| formula | space group | system | method | remark | result |
|---|---|---|---|---|---|
| TaWS3Te | Cm | - | DFT (LDA) | - | DOS near EF (about ±0.2 eV) 0.529 states/eV per atom |
| Pd5AgSn3 | P63/mcm | neutral Sn vacancy, 36-atom cell | hybrid DFT (HSE06) | - | DOS near EF (about ±0.4 eV) 0.340 states/eV per atom |
| cubic Pd-Cu compound Pd7Cu | Fm-3m | neutral V_Cu defect, in the palladium-rich limit, using a cell of 32 atoms | optB88-vdW | doubtful: it includes the strain energy of another functional's geometry | formation energy 1.03 eV |
| trigonal HgZn2Se2Te | P3m1 | - | DFT (PBEsol) | - | minimum optical phonon frequency ω_min at the Γ point (imaginary modes negative) 26.52 cm-1 |
| Pt2NiAg | - | (11-20) film, about 8 Å thick | HSE12 | - | computed energy band gap 0.00 eV |
| tetragonal Ca-Zn-Ga compound CaZnGa3 | I-4m2 | - | DFT (LDA) | - | DOS near EF (about ±0.2 eV) 0.209 states/eV per atom |
| rhombohedral barium lanthanum sulfide Ba5La3S8 | R-3m | Se_S defect (next to 4 Ba and 2 La), 1 of 16 replaced | DFT (r2SCAN) | - | ΔE_sub 0.29 eV |
| Ta6Nb5 | C2/m | (100) surface, 17.6 Å film | DFT (PBEsol) | - | DOS near EF (about ±0.2 eV) 1.286 states/eV per atom |
| tetragonal CaMg2CdTe2Se2 | I4/mmm | - | hybrid DFT (HSE06) | - | V/N 25.5 Å³ per atom |
| tetragonal iron silicide Fe7Si(100) slab | I4/mmm | 5.9-Å-thick slab | HISS | doubtful: the cells may be in different spin or electronic states, so their differences needn't come from the stated change | DOS near EF (about ±0.2 eV) 0.188 states/eV per atom; DOS spin polarization near EF 3.81 %; maximum site-projected spin moment 3.189 Bohr magnetons |
| cubic strontium iridium silicide SrIrSi(001) slab | P213 | 6.4-Å-thick slab | DFT (r2SCAN) | - | electron work function 3.33 eV |
| triclinic Ta3Nb3AsP5 | P1 | W_Ta defect (next to 4 As and 2 P), 1 of 12 replaced | DFT (r2SCAN) | - | ΔE_sub 1.12 eV |